Simulation summary

crystal  space group  system  functional  remark  surface energy [J/m²]  expt.
WAs2  No. 12  (100)-oriented surface, 16.0 Å film  PBE  -  1.11  -
WMo2  No. 164  (10-10)-oriented surface, 11.5 Å film  EAM (force field)  -  2.56  -
SrCdZnAs2  No. 156  (11-20)-oriented surface, 6.5 Å film  PET-OMAD-S (machine-learned potential)  -  0.63  -
Mo  Im-3m  (110) surface, 17.9 Å film  r2SCAN+rVV10  doubtful: it includes the strain energy of another functional's geometry  3.42  Mo (Im-3m): mean surface energy = 1.96 J/m² (solid at melting point)